First-principles data

When B$_3$As$_2$Sb in I$\bar{4}$m2, #119 (biaxial ε$_∥$ = -2%, (001) plane) is calculated with r²SCAN, the strain energy is 11.19 meV/atom and the average in-plane normal stress (+ tensile, − compressive) is -6.062 GPa.
When Cs2KRbCa4Sb4 in I4mm is calculated with vdW-DF-cx, the V/N is 40.9 Å³ per atom.
We ran PET-OMat-S (machine-learned potential) on Ti2PdSi2 in Immm and found that its wavenumber of the lowest-lying optical phonon at the Brillouin zone centre (negative if imaginary) is 137.4 cm-1.
We ran PBEsol on TlMgYCl6 in P312 and found that its wavenumber of the lowest-lying optical phonon at the Brillouin zone centre (negative if imaginary) is 33.82 cm-1, its ⟨ε$_∞$⟩ is 3.133, its directionally averaged long-wavelength refractive index is 1.770 and its extraordinary minus ordinary refractive index is -0.013.